First-principles data

* Sc2IrNi2Pt [C2/c]: BEEF-vdW DOS near EF (about ±0.4 eV) 0.866 states/eV per atom
* C6Cl2As2S4 [P21/c]: HSE06+D3(BJ) DOS near EF (about ±0.4 eV) 0.070 states/eV per atom
* BaNb3O8 [P21/m]: BEEF-vdW DOS near EF (about ±0.4 eV) 0.245 states/eV per atom
* V3Si5C8 [P3m1]: vdW-DF2 DOS near EF (about ±0.4 eV) 0.446 states/eV per atom, largest on-site spin moment 0.543 μ_B
* Ga3B3As4Bi2 [P3m1], with the lattice vectors of Ga3B3As4Sb2: r2SCAN DOS near EF (about ±0.4 eV) 0.136 states/eV per atom
* Ti8AgPdZn2 [I4/mmm], uniaxial strain ε = +1% along [001]: r2SCAN+D3(BJ)-ATM DOS near EF (about ±0.4 eV) 0.675 states/eV per atom, strain energy Es 0.267 meV/atom, uniaxial stress (tension positive) 0.599 GPa
* Ca2Hf2Ni11Pd [I4/mmm]: PBEsol DOS near EF (about ±0.4 eV) 1.031 states/eV per atom, spin polarisation in the vicinity of the Fermi level -20.28 %, largest on-site spin moment 0.245 μ_B
* In3NAs2 [P3m1]: SCAN+rVV10 DOS near EF (about ±0.4 eV) 0.110 states/eV per atom
* CuSnF6 [P-31c]: LDA+U (remark: doubtful: the average over energy may be far from the value at the Fermi level itself, and can even change the other way) DOS near EF (about ±0.4 eV) 0.324 states/eV per atom
* ZrNbMo2N4 [P-3m1]: PBEsol (remark: doubtful: the average over energy may be far from the value at the Fermi level itself, and can even change the other way) DOS near EF (about ±0.4 eV) 0.484 states/eV per atom
* SbSeBr [P3m1], P3m1 configuration, 25% heteroatomic pairs: rev-vdW-DF2 DOS near EF (about ±0.4 eV) 0.391 states/eV per atom, relative energy vs. P63mc ordering 148.3 meV/atom
* GeSb [Pmna], with the lattice vectors of SnSb: r2SCAN (remark: doubtful) DOS near EF (about ±0.4 eV) 0.516 states/eV per atom
* MnCo2Al2Ga2 [P4mm]: PBEsol DOS near EF (about ±0.4 eV) 0.643 states/eV per atom, spin polarisation in the vicinity of the Fermi level -27.37 %, largest on-site spin moment 1.752 μ_B
* NbMnNi2 [I4/mmm], 120° spin spiral: LDA DOS near EF (about ±0.4 eV) 1.079 states/eV per atom, largest on-site spin moment 1.388 μ_B, energy relative to the ferromagnetically initialized state 105.6 meV per Mn atom
* Ni5Cu7 [Cmmm]: PBEsol DOS near EF (about ±0.4 eV) 0.947 states/eV per atom, spin polarisation in the vicinity of the Fermi level -20.56 %, polycrystalline shear modulus in the Voigt-Reuss-Hill approximation 75.96 GPa, VRH Young's modulus 201.6 GPa, largest on-site spin moment 0.278 μ_B, Poisson's ratio (Hill) 0.327
* Ta2V2Cr7FeMo4 [I-42m]: PBEsol DOS near EF (about ±0.4 eV) 0.753 states/eV per atom, spin polarisation in the vicinity of the Fermi level 8.62 %, largest on-site spin moment 0.696 μ_B
* Zr2NbWS8 [Imm2]: LDA DOS near EF (about ±0.4 eV) 0.347 states/eV per atom
* FePdSe4 [P21/c]: HSE06 DOS near EF (about ±0.4 eV) 0.473 states/eV per atom
* Sb3InTe6 [R-3m], R-3m configuration, 0% heteroatomic pairs: r2SCAN+D3(BJ) DOS near EF (about ±0.4 eV) 0.187 states/eV per atom, relative energy vs. R3m ordering 0.617 meV/atom
* Hf3SnO2 [C2/m]: PBEsol DOS near EF (about ±0.4 eV) 0.385 states/eV per atom, polycrystalline shear modulus in the Voigt-Reuss-Hill approximation 77.07 GPa, VRH Young's modulus 198.6 GPa, Poisson's ratio (Hill) 0.288, longitudinal wave velocity of the polycrystalline aggregate 4.605 km/s, polycrystalline transverse sound velocity 2.511 km/s
* V2Pt3S4Se6 [P3m1], ε_biax = +1.5% in the (0001) plane: MS0 (remark: doubtful: the cells may be in different spin or electronic states, so their differences needn't come from the stated change) DOS near EF (about ±0.4 eV) 0.400 states/eV per atom, spin polarisation in the vicinity of the Fermi level 66.92 %
* Y5S6 [C2/m]: PBEsol DOS near EF (about ±0.4 eV) 0.345 states/eV per atom
* WTiV2O8 [Cm]: PBEsol DOS near EF (about ±0.4 eV) 0.389 states/eV per atom, spin polarisation in the vicinity of the Fermi level 36.24 %, largest on-site spin moment 1.652 μ_B
* Ga2Al4N3As3 [Cm], uniaxial strain ε = -1% along [010]: PBEsol DOS near EF (about ±0.4 eV) 0.128 states/eV per atom, strain energy Es 0.735 meV/atom, uniaxial stress (tension positive) -1.226 GPa
* In4Ga2N3As3 [P3m1], ε_biax = +2.25% in the (0001) plane: PBEsol DOS near EF (about ±0.4 eV) 0.142 states/eV per atom, strain energy Es 8.420 meV/atom, average in-plane stress (tensile positive) 3.071 GPa
* PuSn2 [Cmmm]: PBEsol+SOC DOS near EF (about ±0.4 eV) 1.893 states/eV per atom, largest on-site spin moment 4.841 μ_B, largest orbital moment magnitude on any atom 2.328 μ_B
* pyrochlore Bi2Ir2O7, (111) in-plane biaxial strain of +1.5%, no out-of-plane cell relaxation: r2SCAN-L DOS near EF (about ±0.4 eV) 0.374 states/eV per atom, strain energy Es 6.956 meV/atom, average in-plane stress (tensile positive) 6.143 GPa
* CmPd3 [Pm-3m], -1.5% uniaxial strain along [110]: HSE06 DOS near EF (about ±0.4 eV) 0.230 states/eV per atom, largest on-site spin moment 6.780 μ_B
* InAs [Cmcm]: OFR2 DOS near EF (about ±0.4 eV) 0.386 states/eV per atom
* FeCo4Ni8 [C2/m], at 4 GPa: PBEsol DOS near EF (about ±0.4 eV) 1.126 states/eV per atom, spin polarisation in the vicinity of the Fermi level -60.68 %, largest on-site spin moment 2.615 μ_B
* Cr4AlGa [P4/nmm]: mBEEF DOS near EF (about ±0.4 eV) 0.694 states/eV per atom
* NbWRu2Ni4Si10 [C2], at 4.5 GPa: r2SCAN DOS near EF (about ±0.4 eV) 0.240 states/eV per atom